Within HSE06, the (1 0 0) surface plane of tetragonal CaWO4 (space group I4_1/amd) (film 7.4 angstroms in thickness) is found to have a theoretical band gap of 6.20 eV. Within r²SCAN-L, tetragonal Pd9NiSn2 (space group P4/mmm) (remark: not the ground state; doubtful) is found to have a density of states within about 0.4 eV of the Fermi level of 1.035 states/eV per atom. Within r2SCAN, tetragonal Hf5Co4Pd (space group P4/mmm) is found to have a volume of 16.4 Å³ per atom. Within HSE06, a tin atom occupying a magnesium lattice site (SnMg) (next to 2 Cu, 2 La and 8 Mg) in hexagonal Mg4LaCu (space group P-62m) (1 of 24 replaced) (remark: doubtful) is found to have a substitution energy of -1.22 eV. Within HSE06, the (110) surface of MoIr2Al (space group P4/mmm) (8.0 Å film) (remark: doubtful: it includes the strain energy of another functional's geometry) is found to have a surface energy of 3.09 J/m². The (0 1 0) surface plane of monoclinic La3Rh2In3 (space group C2/m) (film 9.6 angstroms in thickness) was studied in r2SCAN, where its work function equals 3.43 eV. Within SOGGA, the (0 1 0) surface plane of orthorhombic Sr3InAlSi2 (space group Imm2) (film 11.9 angstroms in thickness) is found to have a density of states within about 0.2 eV of the Fermi level of 0.468 states/eV per atom. Within DD-RSH-CAM, a gadolinium atom occupying a tantalum lattice site (GdTa) in cubic double perovskite Sr2AlTaO6 (1 of 4 replaced) is found to have a theoretical widest gap near the Fermi level of 4.642 eV, a theoretical gap between filled and empty levels of 0.000 eV, a net spin moment of the cell of 5 μB and a largest spin moment on one atom of 6.932 μB. Within HSE06, the (11-20) surface of KAgF6 (space group R-3m) (3.8 Å film) is found to have an electron affinity of 7.42 eV. Within PBEsol, the (100) surface of CaRh2GaSi (space group P4/nmm) (8.2 Å film) is found to have a surface energy of 1.50 J/m². Within HSE06, the (1 0 0) surface plane of tetragonal TaAuAl (space group P4/nmm) (film 8.5 angstroms in thickness) (remark: doubtful: it includes the strain energy of another functional's geometry) is found to have a surface energy of 2.01 J/m². Within HSE06, the (0 1 0) surface plane of orthorhombic TaPt5 (space group Cmmm) (film 5.9 angstroms in thickness) (remark: doubtful) is found to have a work function of 4.78 eV. Within vdW-DF, the (110) surface of Sc4ZrRh5 (space group P4/mmm) (9.0 Å film) (remark: doubtful: it includes the strain energy of another functional's geometry) is found to have a surface energy of 1.54 J/m². tetragonal LiMg3W2Pd18 (space group I4mm) was studied in PBEsol, where its theoretical band gap equals 0.00 eV. Within HSE06, rhombohedral MgNiO3 (space group R-3) is found to have an electron effective mass of 2.81 electron masses. Within LDA, a neutral lead vacancy defect (VPb) in rhombohedral La2PbSnO6 (space group R3) (supercell size: 40 atoms, reference: pure elements) (remark: doubtful: it includes the strain energy of another functional's geometry) is found to have a formation energy of 2.80 eV. Within HSE06, orthorhombic MgGePAs (space group I2_12_12_1) is found to have a formation energy of -0.36 eV per atom. The (11-20) surface plane of rhombohedral RbCrSe2 (space group R3m) (film 5.7 angstroms in thickness) was studied in SCAN+rVV10 (remark: doubtful: the cell's symmetry or starting geometry may have kept it from a lower structure), where its ionization energy equals 3.42 eV. A selenium atom occupying a nitrogen lattice site (SeN) in cubic Hf3Zn3N (space group Fd-3m) (1 of 4 replaced) was studied in N12 (remark: doubtful: it includes the strain energy of another functional's geometry), where its substitution energy equals 2.99 eV. A germanium atom occupying an indium lattice site (GeIn) in cubic Gd4RhIn (space group F-43m) (1 of 4 replaced) was studied in PBEsol, where its lattice constant a equals 13.50 Å, its mean distance from the doped site to its 12 nearest neighbours equals 3.277 Å and its change in volume per atom equals -1.274 %. monoclinic Ta2O5 (space group C2/m) was studied in HSE06, where its shear modulus (Hill average) equals 26.74 GPa, its Young's modulus (Hill average) equals 71.46 GPa, its Poisson's ratio (Hill average) equals 0.336, its longitudinal speed of sound in a polycrystal equals 4.321 km/s, its transverse speed of sound in a polycrystal equals 2.145 km/s and its elastic Debye temperature equals 273.3 K. Experiment gives Ta2O5 (phase not stated) a shear modulus of 58 GPa (effective C44 of textured sputtered film, surface acoustic waves), a Young's modulus of 144 GPa (film, dual ion beam sputtered, after annealing), a Poisson's ratio of 0.23 (deposited film), a longitudinal speed of sound of 4.8 km/s (textured sputtered film, surface acoustic waves) and a transverse speed of sound of 2.6 km/s (textured polycrystalline sputtered film). The (1 1 0) surface plane of tetragonal Nb4RhPt3 (space group P4/mmm) (film 3.9 angstroms in thickness) was studied in HSE06, where its density of states within about 0.2 eV of the Fermi level equals 0.811 states/eV per atom. Within LDA, a neutral indium vacancy defect (VIn) (site 2 of 2) in tetragonal Au2In2BiSb (space group P-4m2) (24 atoms per supercell) is found to have a density of states within about 0.4 eV of the Fermi level of 0.411 states/eV per atom. A sheet of monoclinic Hf2ZrS4Se2 (space group Cm) (layer count 2) was studied in HISS+SOC, where its theoretical band gap equals 1.81 eV. Within HSE06, an arsenic atom occupying a silicon lattice site (AsSi) (site 1 of 2) in tetragonal Hf5Si4 (space group P4_12_12) (1 of 16 replaced) is found to have a density of states within about 0.4 eV of the Fermi level of 0.391 states/eV per atom. The (1 0 0) surface plane of triclinic CsTiSeS2 (space group P-1) (film 16.1 angstroms in thickness) was studied in r2SCAN, where its theoretical band gap equals 1.15 eV. Within r2SCAN, a neutral chromium vacancy defect (VCr) in triclinic MnCr2S4 (space group P-1) (supercell size: 28 atoms, reference: pure elements) (remark: doubtful: it includes the strain energy of another functional's geometry) is found to have a formation energy of 3.34 eV. InGa2Te3 (space group Cm) was studied in r²SCAN+D3(BJ), where its electron effective mass equals 0.22 electron masses. Within r2SCAN, the (001) surface of LiFeSi2O6 (space group C2/c) (9.9 Å film) (remark: not the ground state) is found to have a largest spin moment on one atom of 3.958 μB. Within PET-OMat-S (machine-learned potential), Cu substituting for Ni (next to 8 Al, 4 Ir, 1 Ni and 1 Pt) in IrPtNi2Al4 (space group Cm) (1 in 8) is found to have a substitution energy of 0.74 eV. The (1 0 0) surface plane of tetragonal SrZn2GeSi (space group I4mm) (film 6.5 angstroms in thickness) was studied in HSE06, where its theoretical band gap equals 0.00 eV. orthorhombic S (space group C222_1) was studied in rev-vdW-DF2, where its hole mass (harmonic mean over directions) equals 1.021 m_e.